Simulation summary

* Al₂In₃P₄Sb (space group Cm), (010) face, film 6.2 angstroms in thickness: DFT (PBEsol) mean nearest-neighbour distance 2.454 Å, slab thickness between the outermost nuclei 5.157 Å, minimum interatomic distance 2.323 Å
* PdSn (space group Pnma), (100) surface, 12.2 Å film: r2SCAN meta-GGA surface energy σ 1.31 J/m²
* YB6 (space group Pm-3m), (111) surface, 11.8 Å film: r2SCAN meta-GGA (remark: doubtful: it includes the strain energy of another functional's geometry) surface energy σ 1.40 J/m²
* Ti₂SSe₃ (space group P3m1), neutral H interstitial (Hᵢ), calculated in a cell of 24 atoms: PBE+D3(BJ) DOS near EF (about ±0.4 eV) 0.341 states/eV per atom
* GeSiO₄ (space group Cmmm): DFT (PBEsol) lattice parameter along the a axis 6.086 Å, unit-cell edge length b 6.142 Å, lattice parameter c 2.795 Å
* Zr₄CuLiSb₆ (space group I4̄2m): PET-OMAD-S (machine-learned potential) transverse wave speed cT in a polycrystalline solid 2.376 km s⁻¹, ΘD (elastic) 283.0 K
* InGaN2, (11-20) film, about 8 Å thick (on the ordered crystal's own axes): DFT-LDA electron affinity 5.01 eV
* ScSi2TaO8 (space group I-4m2), Al substituting for Si (site 1 of 2), 25% Al: DFT (PBEsol) M_tot per cell 0.956 μ_B, highest spin magnetic moment among all atomic sites 0.129 μ_B
* Rb2KNaS6 (space group Cm): revTPSS conduction-band effective mass 0.60 m_0
* NbMoTe4 (space group P-6m2), neutral H interstitial, 24-atom cell, from the pure elements: rVV10 E_f -0.76 eV
* hcp elemental rhodium (space group P6₃/mmc), (0001) face, film 11.0 angstroms in thickness: DFT-LDA DOS near EF (about ±0.2 eV) 1.761 states/eV per atom
* L10 GaMn (space group P4/mmm), (110) face, film 5.6 angstroms in thickness: DFT-LDA mean nearest-neighbour distance 2.528 Å, slab thickness between the outermost nuclei 3.979 Å, minimum interatomic distance 2.489 Å
* AlGa₄InSb₆ (space group P3m1), Si-on-Ga substitution (SiGa) (site 3 of 4), 1 in every 12 substituted: DFT (PBEsol) lattice parameter along the a axis 4.407 Å, lattice parameter c 21.30 Å, mean dopant–neighbour distance over the 4 closest atoms 2.651 Å, atomic volume change ΔΩ/Ω0 0.347 %
* Zn₄MgO₅ (space group I4̄), (100) face, film 7.2 angstroms in thickness: rigid-ion Morse (force field) surface energy σ 2.02 J/m²
* CuPt-type InGaAs₂, (112̄0) face, film 8.3 angstroms in thickness: optB88-vdW IP 5.09 eV
* SnSi3C4 (space group P3m1), neutral Si vacancy (site 2 of 3), under -1.5% of biaxial strain in the (0001) plane (on the ordered crystal's own axes), 32-atom cell, from the pure elements: r2SCAN meta-GGA E_f 7.44 eV